Computed values

## TaAu [P4/mmm], (101) surface, 11.8 Å film
rMS-RPBEl results
density of states within about 0.2 eV of the Fermi level: 0.716 states/eV per atom

## Al₂CuPtRu₂ [Cmmm, orthorhombic], (010)-oriented surface, 12.6 Å film
HSE results
density of states within about 0.2 eV of the Fermi level: 0.471 states/eV per atom

## TiNb₂HfO₈ [Imm2, orthorhombic]
SCAN+rVV10 results
remark: doubtful: it includes the strain energy of another functional's geometry
formation energy: -3.23 eV per atom

## ZnCd₂MgTe₄ [R3m, rhombohedral]
DD-PBE0 results
calculated widest gap near the Fermi level: 1.814 eV
calculated gap between filled and empty levels: 1.814 eV

## SnNb2O6 [C2/c], (001) surface, 8.3 Å film
r²SCAN results
ionization potential: 7.04 eV

## SnGeTe₂ [R3m, rhombohedral], isolated sheet, 1 layer
DFT-LDA results
calculated band gap: 0.36 eV

## Pt₂S₃Se [C2/m, monoclinic]
SevenNet-0+D3(BJ) (machine-learned potential) results
remark: doubtful: it relaxed to a cell whose proportions differ from the given one's by over 8%
formation energy: -0.43 eV per atom

## GaNb₄C₂P [P6̄m2, hexagonal], (112̄0)-oriented surface, 6.4 Å film
HSE results
density of states within about 0.2 eV of the Fermi level: 0.454 states/eV per atom

## Ru [R3̄m, rhombohedral], (112̄0)-oriented surface, 5.4 Å film
SG4 results
calculated band gap: 0.00 eV
observed: bulk Ru (phase not stated): band gap = 0 eV (a metal, no gap)

## monoclinic ZnAs₂, Co substitutional on Zn (site 1 of 2), 1 in 8
TASK results
net spin moment of the cell: 3 μB
largest spin moment on one atom: 2.280 μB

## CuFe₂Hf₃ [P4/mmm, tetragonal], (110)-oriented surface, 10.9 Å film
r²SCAN results
mean distance to the nearest neighbour: 2.625 Å
distance between the film's outermost nuclei: 8.948 Å
shortest distance between two atoms: 2.474 Å

## SnAlZn₂Ba [I4mm, tetragonal], (100)-oriented surface, 6.9 Å film
HSE results
work function: 3.55 eV

## FeInF₃ [Pm3̄m, cubic], Pb substitutional on In, 1 in 8
r²SCAN-L results
remark: doubtful: it includes the strain energy of another functional's geometry
substitution energy: -0.27 eV

## In₃TiZr₄ [I4/mmm, tetragonal]
GGA-PBEsol results
bulk modulus: 105 GPa

## WP2 [Cmc21], Au substituting for W, 1 in 12
r²SCAN+rVV10 results
remark: doubtful: it includes the strain energy of another functional's geometry
substitution energy: 3.60 eV

## Al₄Cu₅Ni [Cm, monoclinic], neutral Al-site vacancy (next to 2 Al, 8 Cu and 1 Ni), 30-atom cell, from the pure elements
DFT-LDA results
remark: doubtful: it includes the strain energy of another functional's geometry
formation energy: 2.42 eV

## W₃Mo₃Si₂ [R32, rhombohedral]
MS2 results
volume: 14.5 Å³ per atom

## Al₈PAs₇ [R3, rhombohedral]
r²SCAN results
lattice constant a: 9.814 Å
lattice constant c: 12.01 Å

## TiZr₂Mg₂ [I4/mmm, tetragonal], (110)-oriented surface, 4.3 Å film
r²SCAN+D3(BJ)-ATM results
density of states within about 0.2 eV of the Fermi level: 1.167 states/eV per atom

## Zn₃Au₄Ni [P4/mmm, tetragonal]
HSE results
calculated band gap: 0.00 eV

## FeC₆Sn₂N₆ [P3̄, trigonal]
TM results
hole mass (harmonic mean over directions): 2.917 m_e

## Ti3Al [P63/mmc], (10-11) surface, 13.5 Å film
HSE results
surface energy: 2.30 J/m²

## Zr₂Sr₃BaS₄Te₄ [Amm2, orthorhombic]
HSE results
calculated band gap: 0.60 eV

## AlGaPAs [Cm, monoclinic]
B1WC results
calculated band gap: 2.04 eV

## AlIr₂HfSr [I4̄m2, tetragonal], neutral Ir-site vacancy, 25-atom cell
HSE results
density of states within about 0.4 eV of the Fermi level: 0.434 states/eV per atom

## Zn₂Cd₃S₂Te₃ [R3m, rhombohedral]
HSE12s results
calculated band gap: 0.86 eV

## Zn₂RuHf₃, slab model of the (110) surface, about 9 Å thick, with Os for the outermost Ru
HLE17 results
density of states within about 0.2 eV of the Fermi level: 0.701 states/eV per atom

## ZnCo₃Sc₄ [P4/mmm, tetragonal], In substitutional on Zn, 1 in 4
GGA-PBEsol results
remark: doubtful: two programs disagree under PBEsol
net spin moment of the cell: 2.703 μB

## AuSb [Fm3̄m, cubic], (110)-oriented surface, 4.0 Å film
DFT-LDA results
density of states within about 0.2 eV of the Fermi level: 0.828 states/eV per atom

## Ag₂V₃ [I4/mmm, tetragonal], (110)-oriented surface, 4.2 Å film
GGA-PBEsol results
work function: 4.47 eV

## CuLa₃ [P4/mmm, tetragonal]
DFT-LDA results
density of states within about 0.2 eV of the Fermi level: 1.488 states/eV per atom
mean Fermi velocity: 3.006 10⁵ m/s

## Ti2RuSi2 [P4/mbm], (100) surface, 6.1 Å film
N12 results
work function: 4.02 eV